Simulation summary

Within RPBE, interstitial C at the coincidence interface of tetragonal MoSi2(110) with bcc Ta(110) (Γ = 1/1.06 atoms/nm², 3:7 interface supercell, twisted by 24.7°, Ta lattice strained 1.4% and -3.1%) (remark: the same calculation in r2SCAN missed its lab check; an idealized interface, with no sites tried inside the Ta; the conductor would break within itself first) is found to have a Rice-Wang change in work of separation per solute atom, solute on the Ta fracture surface (negative if embrittling) of -0.83 eV.

the pre-reaction complex of the gas-phase oxidative addition Pt(CH3)2(CO) + Si2H6 → Pt(SiH3)2(CH3)2(CO) (calculated as a singlet) was studied in PW6B95-D3(BJ)//ωB97X-D3(BJ) (remark: not checked against measurements), where its H − H(separated reactants) at 298 K equals -89.4 kJ/mol.